DFT results

K2SeSO8 (space group P1); MACE-MPA-0 (machine-learned potential); polycrystalline shear wave velocity 1.743 km/s; Debye characteristic temperature from elastic data 223.0 K
ordered Sr2PtCd3Al3.5Ga0.5 (space group I-42m); PET-MAD-S 1.6 (machine-learned potential); polycrystalline shear wave velocity 1.957 km/s; Debye characteristic temperature from elastic data 230.1 K
CoNiCu (space group P4/nmm); DFT (PBEsol); polycrystalline shear wave velocity 3.089 km/s; Debye characteristic temperature from elastic data 467.4 K
Hf6ReW2Pt3 (space group Cmmm); r2SCAN meta-GGA; polycrystalline shear wave velocity 2.019 km/s; Debye characteristic temperature from elastic data 257.8 K
KScTi2O6 (space group C2/c); DFT (PBEsol); polycrystalline shear wave velocity 2.943 km/s; Debye characteristic temperature from elastic data 392.3 K
NiPt3Cu12 (space group Im-3m); EAM (force field); polycrystalline shear wave velocity 2.134 km/s; Debye characteristic temperature from elastic data 314.4 K
ordered Hf2Pt2Al0.5In0.5Sb (space group I-4); r2SCAN meta-GGA; polycrystalline shear wave velocity 2.371 km/s; Debye characteristic temperature from elastic data 286.5 K
Sr8BiSb2AsBr4 (space group Pm); MACE-MPA-0 (machine-learned potential); polycrystalline shear wave velocity 1.619 km/s; Debye characteristic temperature from elastic data 160.3 K
Sr4AgPtPd6Al8 (space group I-42m); PET-OMat-S (machine-learned potential); polycrystalline shear wave velocity 1.769 km/s; Debye characteristic temperature from elastic data 216.7 K
ordered In0.2Al0.8Sb (space group I-4m2); DFT (PBEsol); polycrystalline shear wave velocity 2.434 km/s; Debye characteristic temperature from elastic data 259.2 K
IrCo8 (space group I4/mmm); DFT (PBEsol); polycrystalline shear wave velocity 3.285 km/s; Debye characteristic temperature from elastic data 491.7 K
AcLaTl2TeSe3 (space group Pm); r2SCAN meta-GGA; polycrystalline shear wave velocity 1.629 km/s; Debye characteristic temperature from elastic data 165.0 K
ordered FeSi1.75Ge0.25 (space group Imm2); r2SCAN meta-GGA; polycrystalline shear wave velocity 4.112 km/s; Debye characteristic temperature from elastic data 555.7 K
Ni3RuCo4Si3Ge (space group Pm); PET-OMat-S (machine-learned potential); polycrystalline shear wave velocity 3.202 km/s; Debye characteristic temperature from elastic data 475.2 K
Fe5MnCoNi5 (space group Cm); MEAM (force field); polycrystalline shear wave velocity 2.872 km/s; Debye characteristic temperature from elastic data 424.5 K
ordered InP0.25As0.25Sb0.5 (space group Amm2); DFT (PBEsol); polycrystalline shear wave velocity 2.044 km/s; Debye characteristic temperature from elastic data 217.4 K